First-principles data

α-cristobalite SiO2(101) surface with 4.9 single silanol groups per nm², band of the Si-O stretch of OH bonded to Hf and Si (one mode per cell) at the reacting site after the step O-HfCl2(OH)* + H2O → O-HfCl(OH)2* + HCl (earlier: HfCl4 binds at O-H and loses Cl as HCl, then H2O replaces the grafted group's Cl with OH, releasing HCl), simulation cell of 1.6 nm² | rev-vdW-DF2 (remark: not checked against measurements; the product may have lower forms) | IR band intensity per simulation cell (electric field along the surface normal): 21 km/mol
Ta4N5 (space group I4/m), Na on Ta's site, rich limits set by the pure elements or spontaneous vacancies, ignoring other compounds | RPBE on r²SCAN geometries (remark: not checked against measurements) | solution energy of Na under Ta-rich conditions, relative to bulk Na: 1.80 eV | solution energy of Na under N-rich conditions, relative to bulk Na: 0.03 eV